{"formula": "clean Cu(111)", "case": "reaction HfCp(NMe2)3 → C11H22HfN3* + H* (by C-H scission; HfCp(NMe2)3 = (cyclopentadienyl)tris(dimethylamido)hafnium) at a full inhibitor layer of butanoic acid (bound by nPrCOOH → C4H7O2* + ½ H2; 6.1 per nm²), cell footprint 1.48 nm²", "xc": "r2SCAN+rVV10", "remark": "not checked against measurements; a surface atom is drawn up, over an unknown barrier; from a constrained structure, not a true saddle; the inhibitors move aside, over an unknown barrier", "transition-state energy (relative to the separated reactants) [eV]": 3.29, "activation barrier (from the adsorbed state) [eV]": 3.84, "shift of the transition-state energy by the inhibitor (inhibited less uninhibited surface, each at its best site) [eV]": 3.94}
{"formula": "clean W(110)", "case": "reaction MoOF4 → MoF4* + O* at a full inhibitor layer of aniline (bound by aniline → C6H6N* + ½ H2; 2.7 per nm²), less one molecule per cell,, cell footprint 1.48 nm²", "xc": "optB88-vdW//r2SCAN+rVV10", "remark": "not checked against measurements; from a constrained structure, not a true saddle", "transition-state energy (relative to the separated reactants) [eV]": -4.10, "shift of the transition-state energy by the inhibitor (inhibited less uninhibited surface, each at its best site) [eV]": -0.46}